First-principles data

r²SCAN predicts that B$_{3}$Os$_{2}$RuZr$_{3}$ (No. 51) (remark: with spin-orbit coupling) has a ΔE vs. competing phases of 52 meV per atom.

PET-MAD, on structures that it relaxed and DFT didn't gives a (010)-oriented surface of La$_{2}$NNi (No. 63) (remark: on the LaN side of (010), nearest to La and N) a MLIP energy of adjacent coadsorbed CH$_{4}$ fragments (MLIP-relaxed structures) of -0.03 eV.

r2SCAN+rVV10 gives La3Pd3Sb4 (I-43d) (remark: another defect is cheaper) a lowest E$_{f}$ (antisite pair) of 1.71 eV.

r2SCAN+rVV10 gives Mo$_{2}$N$_{10}$RbTa$_{7}$ (No. 187) a density of 12.64 g/cm^3, a ΔE vs. competing phases of 57 meV per atom, a crystal binding energy relative to isolated atoms of 7.11 eV per atom and an electronic DOS g(E$_{F}$) of 0.06 per eV per atom.

r²SCAN predicts that a (101)-oriented surface of Ir$_{3}$Si (No. 140) has a work function of 5.10 eV.

G0W0 from r2SCAN (with r2SCAN's spin-orbit coupling added) predicts that Ag$_{2}$SSnTe$_{2}$ (No. 36) has a minimum vertical band gap from one-shot GW with spin-orbit coupling of 0.45 eV and a theoretical difference between the direct and fundamental band gaps (G0W0+SOC) of 0.00 eV.

HSE gives La$_{2}$O$_{5}$Si (No. 14) a total magnetic moment per atom of 0.00 Bohr magnetons per atom.

HSE gives Rb2MgSiS4 (I-42m) a theoretical E$_{g}$^dir of 4.89 eV.

r²SCAN gives In2AsP (I-42d) a density of 5.14 g/cm^3, a ΔE vs. competing phases of 3 meV per atom and a crystal binding energy relative to isolated atoms of 3.14 eV per atom.

r²SCAN gives a (110)-oriented surface of O$_{6}$PbSn$_{2}$ (No. 136) an ionization potential (IP) of 7.55 eV.

r2SCAN+rVV10 predicts that PbZn6In8Se20 (I-4) has an average volume per atom of 26.6 Å³/atom.

r²SCAN predicts that Co2Al9 (P21/c) has a formation energy from the elements of -0.28 eV per atom. Experiment gives it a formation enthalpy of -79.2 kcal/mol (298 K).

r2SCAN+rVV10 gives In$_{6}$IrO$_{12}$ (No. 148) a highest magnetic moment on any atom of 1.14 Bohr magnetons, a magnetisation μ$_{0M}$ of 0.00 T and a lowest energy among non-FM spin configurations, referenced to FM of -5 meV per magnetic atom.

r²SCAN gives a (102)-oriented surface of Al$_{2}$MgTa (No. 123) a surface formation energy of 1.20 J m⁻².

HSE predicts that Mg7Ni4V3O16 (P2/m) has a formation energy from the elements of -2.41 eV per atom.

r²SCAN gives Cs2BaZn4Ga4Sb8O32 (P1) a rigidity modulus of 45 GPa and a Young's modulus (Y) of 121 GPa.

r²SCAN predicts that Cu$_{3}$In$_{3}$Pb$_{2}$Sn (No. 156) has a total magnetic moment per atom of 0.00 Bohr magnetons per atom.

GGA-PBEsol gives Al$_{2}$InNb (No. 139) a bulk elastic modulus of 124 GPa.

r²SCAN gives sillenite Bi$_{12}$O$_{20}$Ti a formation energy from the elements of -1.49 eV per atom.

r2SCAN+rVV10 predicts that In$_{3}$S$_{2}$Se$_{3}$Ti (No. 143) has a total magnetic moment per atom of 0.00 Bohr magnetons per atom.

diffusion Monte Carlo on cohesion (with LDA's fixed nodes, against r2SCAN) predicts that alpha-Al2O3 (R-3c) has a change in cohesive energy on going from DFT to diffusion QMC of 0.01 eV per atom.

HSE gives half-Heusler ScNiSb (F-43m) a theoretical E$_{g}$^dir of 1.57 eV.

r²SCAN gives Pt8Ge (P-31m) a rigidity modulus of 34 GPa and a Young's modulus (Y) of 99 GPa.

r²SCAN gives AlMoO$_{4}$Zn (No. 115) a theoretical band gap E$_{g}$ of 1.97 eV.